Formula & Symmetry & Case & Functional & Calculated band-gap energy [eV] \\
\hline
Nb8Co & I4/mmm & (100) surface, 4.8 Å film & HISS & 0.00 \\
BSe & Fmm2 & 2D form, 3-layer stack & HISS & 3.55 \\